formula & symmetry & case & functional & remark & result \\
\hline
LiPrO2 & P2_1/c & V_O, 4e (0.07, 0.63, 0.8) & DD-RSH-CAM & further charges may be stable; 4f levels left out & (+2/+1) charge transition level above the VBM 3.86 eV; (+2/+1) charge transition level below the CBM 2.38 eV; (+1/0) charge transition level above the VBM 4.54 eV; (+1/0) charge transition level below the CBM 1.69 eV; (0/-1) charge transition level above the VBM 5.44 eV; (0/-1) charge transition level below the CBM 0.79 eV \\
B0.969Al0.031As & F-43m & randomly substituted solid solution & HSE & - & theoretical fundamental gap including spin–orbit effects 1.74 eV; theoretical band-gap bowing 1.20 eV \\